DFT results

Task: estimate the DFT-PBE result for PtPdSi2 (space group P2_1/m, #11) (in the unit cell of PdNiSi2).
Answer: density of states within about 0.2 eV of the Fermi level 0.263 states/eV per atom